LiRaRhF₆ (P312); r²SCAN; shortest Rh–F distance 1.99 Å; shortest Li–F distance 2.06 Å; shortest Ra–F distance 2.66 Å
Cu₃ZnCr₈Se₁₆ (R3m); r²SCAN; shortest Cu–Se distance 2.37 Å; shortest Zn–Se distance 2.43 Å; shortest Cr–Se distance 2.51 Å
Sr2AcUO6 (P21/c); r2SCAN+U; shortest U–O distance 2.14 Å; shortest Ac–O distance 2.46 Å; shortest Sr–O distance 2.49 Å
Lu₄Po₃S₄ (C2/m); r2SCAN+rVV10; shortest Lu–S distance 2.61 Å; dNN(Po–Po) 3.01 Å; shortest Lu–Po distance 3.11 Å
ScPd2Cu (P4/mmm); r²SCAN; shortest Pd–Cu distance 2.73 Å; shortest Sc–Pd distance 2.73 Å
Au₅Al (Cmmm); r²SCAN; shortest Au–Al distance 2.78 Å; dNN(Au–Au) 2.84 Å
Tb₂Co₃Ga₉ (Cmcm); r²SCAN; shortest Co–Ga distance 2.48 Å; shortest Tb–Ga distance 2.95 Å
Y₃As₂Te (P3̄m1); r2SCAN+rVV10; shortest Y–As distance 2.83 Å; shortest Y–Te distance 3.14 Å